| crystal | symmetry | case | measured | functional | remark | result |
|---|---|---|---|---|---|---|
| trigonal Al4As6BIn | P3m1 | - | - | HSE06 | - | computed direct band gap 0.251 eV |
| BiNiO3 | R3m | on the lattice of BiFeO3 | - | optB88-vdW | - | net magnetization 0.07 Bohr magnetons per atom |
| triclinic C26H26Br2N2S3 | P-1 | - | - | HISS+SOC | - | me* 1.73 mₑ |
| tetragonal Ga4HgInSe8 | P-42m | - | - | r²SCAN | - | unit-cell edge length a 5.627 angstrom; c-axis lattice parameter 11.80 angstrom; mass density 5.447 g/cm³; mean nearest-neighbor separation 2.489 angstrom; shortest Se–neighbor distance in the first coordination shell 2.447 angstrom; first-shell Se bond distance (max.) 2.680 angstrom |
| cubic F3KPb | Pm-3m | - | - | TPSS | - | bulk elastic modulus 42 GPa |
| orthorhombic CCo2 | Pnnm | +1.6% uniaxial strain along [001] | - | r²SCAN | - | DOS near EF (about ±0.2 eV) 0.894 states/eV per atom; elastic strain energy 2.323 meV per atom; uniaxial stress (tension positive) 5.163 GPa |
| C18H4Br4N4S4 | P-1 | - | - | PET-OMat-S+D3(BJ) (machine-learned potential) | - | lowest Γ-point phonon frequency excluding acoustic modes (imaginary reported as negative) 38.92 1/cm |
| orthorhombic GeO4Sn | Cmmm | +1.2% biaxial strain in the (100) plane | - | PBEsol | - | V/N 11.0 Å³ per atom |
| monoclinic Ge6Se5Te | C2/m | - | - | MACE-MPA-0 (machine-learned potential) | - | lowest Γ-point phonon frequency excluding acoustic modes (imaginary reported as negative) -45.93 1/cm |
| YAuAg | I4mm | - | - | PBEsol | - | E_f -0.64 eV per atom |
| hexagonal CoGeMn | P6_3/mmc | - | - | r²SCAN | doubtful | V/N 12.7 Å³ per atom |
| tetragonal CoIr2W | I4/mmm | spins parallel | - | r²SCAN | - | DOS near EF (about ±0.4 eV) 0.555 states/eV per atom; DOS spin polarization near EF -21.27 %; largest single-site spin moment (m_max) 1.827 Bohr magnetons |
| monoclinic PdSi2Zr2 | C2/m | - | - | r²SCAN+rVV10 | doubtful: it includes the strain energy of another functional's geometry | E_f -1.01 eV per atom |
| trigonal Mg2SSe | P3m1 | - | - | SevenNet-l3i5 (machine-learned potential) | - | bulk elastic modulus 50 GPa |
| tetragonal CrNi6Y | P4/mmm | - | - | LDA | - | lowest Γ-point phonon frequency excluding acoustic modes (imaginary reported as negative) 103.8 1/cm |
| monoclinic Pb5S7Sn2 | C2/m | at 2 GPa | - | HSE06 | - | computed E_gap 0.29 eV |
| monoclinic NbO6VZn | Cm | - | - | LDA | doubtful | me* 2.73 mₑ |
| rhombohedral Se8SnTl4 | R3m | - | - | PBEsol | - | V/N 28.5 Å³ per atom |
| tetragonal CrCuV2 | P4/mmm | - | - | HSE06 | - | Debye temperature ΘD from the average sound velocity 464.7 K |
| orthorhombic Ge4HfTi4Zr3 | Amm2 | -2.4% biaxial strain in the (010) plane | - | PBEsol | - | DOS near EF (about ±0.4 eV) 0.882 states/eV per atom; elastic strain energy 21.29 meV per atom; avg. in-plane stress (+ = tension) -8.208 GPa |
| orthorhombic Ag2AlCu4 | Imm2 | - | - | PET-OMAD-S (machine-learned potential) | - | E_f 0.00 eV per atom |
| hexagonal Ga2U | P6/mmm | - | density 10.3 g/cm³ (AlB2 type, 298 K, X-ray density, X-ray diffraction), a = 4.213, c = 4.017 Å (AlB2 type, 298 K, powder prepared from an ingot, X-ray diffraction) | PBEsol | doubtful: the cell's symmetry or starting geometry may have kept it from a lower structure | mass density 11.64 g/cm³; mean nearest-neighbor separation 2.747 angstrom; unit-cell edge length a 4.692 angstrom; c-axis lattice parameter 2.824 angstrom; average nearest-neighbor distance at the 11-coordinate Ga site 2.919 angstrom |
| Fe2Mn7 | P-62m | - | - | PET-OMat-S (machine-learned potential) | - | E_f 0.01 eV per atom |
| cubic BiCsNa2 | Fm-3m | - | - | r²SCAN | - | V/N 34.6 Å³ per atom |